First-principles data

According to DFT-HSE06, SnBeSeTe [P63mc] (remark: doubtful: it includes the strain energy of another functional's geometry) has a formation energy of -0.4 eV/atom.

According to DFT-PBEsol, Ge₃C [Imm2] has a lowest optical phonon at the zone centre (negative if imaginary) of 24.85 cm⁻¹.